Computed values

When ThSiSe (I4/mmm) is calculated with r2SCAN, the magnetization M is 0.00 μB per atom.
We ran r2SCAN+rVV10 on Cs3CdCl5 (#140) and found that its volume is 34.4 Å^3/atom.
We ran PBE on Mn2Co2C (#123) and found that its maximum local moment m_max is 3.59 Bohr magnetons, its saturation magnetization is 0.56 T, its spin polarization ratio at the Fermi energy (absolute value) is 9 % and its energy by which FM order is favored over the best competing order is -140 meV per magnetic atom.
When Li5NdCu2 (#63) (element: Cu) is calculated with r2SCAN, the electric field gradient Vzz at the Cu site is 5.49 10²¹ V/m², the asymmetry parameter of the electric field gradient at the copper site is 0.52, the ⁶³Cu quadrupole coupling constant is 29.18 MHz and the quadrupole resonance frequency ν_NQR of ⁶³Cu is 15.22 MHz.
When 2H-AgFeO2 (P63/mmc) is calculated with r2SCAN+U, the density is 6.50 g/cm^3. Measurements on AgFeO2 (delafossite, R-3m) find a density of 6.39 g/cm³ (single crystal, Berman balance in toluene).
We ran r2SCANh on Cs2SiS3 (C2/m) and found that its calculated minimum direct band gap is 4.08 eV, its density is 3.21 g/cm^3 and its E_compound − E_competing phases is -46 meV/atom.
When Tl2Ag3InTe4 (#31) is calculated with r2SCAN+rVV10, the elastic shear modulus is 14 GPa and the Young's modulus (Y) is 36 GPa.
We ran r2SCAN on NiMnO(AsO4) (#15) and found that its calculated minimum direct band gap is 0.70 eV.
We ran PBE on SrPtAl2 (#63) and found that its density is 6.20 g/cm^3, its E_compound − E_competing phases is -54 meV/atom, its cohesive energy (E_coh) is 4.31 eV/atom and its total density of states (TDOS) at EF is 0.47 per eV per atom.
When MoTeSe (P-6m2) (gap: HSE06, wavelength: 589, thickness: 500) is calculated with r2SCAN+rVV10, the calculated Kane energy EP of the lowest direct interband transition is 0.02 eV.
When Gd2Mg8Bi7 (R-3m) is calculated with PBE, the density is 6.49 g/cm^3, the E_compound − E_competing phases is 1 meV/atom, the cohesive energy (E_coh) is 2.56 eV/atom and the total density of states (TDOS) at EF is 0.54 per eV per atom.
We ran r2SCAN+rVV10 on YFeI (#164) (no spin) and found that its volume is 25.6 Å^3/atom.
We ran r2SCAN on Sm2Zn6As7 (#156) (remark: 4f moments left out) and found that its magnetization M is 0.00 μB per atom.
When SnS (#40) is calculated with r2SCAN+rVV10, the density is 5.13 g/cm^3, the E_compound − E_competing phases is 19 meV/atom and the cohesive energy (E_coh) is 3.77 eV/atom. Experiment gives SnS (Pnma) a cohesive energy of 3.53 eV per atom (heats of formation). Experiment gives SnS (herzenbergite, Pnma) a density of 5.22 g/cm³.
We ran r2SCAN on MnIr(CN)3 (#63) and found that its magnetization M is 0.00 μB per atom.
When CrSiO3 (#62) is calculated with r2SCAN+U, the density is 3.87 g/cm^3 and the E_compound − E_competing phases is 111 meV/atom.